Calculated properties

| compound | space group | system | method | remark | top optical phonon [cm-1] |
|---|---|---|---|---|---|
| Pd5Ag3 | Cmmm | +1.6% uniaxial strain along [010] | PET-OMAD-S (machine-learned potential) | without LO-TO splitting | 211 |
| tetragonal BiLaO2S | No. 107 | - | DFT-PBEsol | without LO-TO splitting | 452 |
| tetragonal Pd2PtZr | No. 123 | - | MACE-MPA-0 (machine-learned potential) | without LO-TO splitting | 193 |
| hexagonal AlGaZr6 | No. 187 | - | PET-OMat-S (machine-learned potential) | without LO-TO splitting | 258 |
| triclinic PbCd2S2Se | No. 1 | - | PET-OMAD-S (machine-learned potential) | without LO-TO splitting | 257 |
| orthorhombic IrV | No. 51 | - | DFT-PBEsol | without LO-TO splitting | 250 |
| Rh2Ga2Ge | P-3m1 | - | DFT-HSE06 | without LO-TO splitting | 235 |
| monoclinic CuW2Ta2 | No. 12 | keeping the Ta2W2Mo lattice | DFT-PBEsol | without LO-TO splitting | 181 |
| monoclinic PS2 | No. 12 | - | PET-OMat-S+D3(BJ) (machine-learned potential) | without LO-TO splitting | 513 |
| TiSi2C3 | P3m1 | - | PET-OMAD-S+D3(BJ) (machine-learned potential) | without LO-TO splitting | 838 |
| rhombohedral VNa3S3Se | No. 160 | - | DFT-PBEsol | without LO-TO splitting | 483 |
| YCa2SbO6 | R3 | - | SevenNet-0 (machine-learned potential) | without LO-TO splitting | 674 |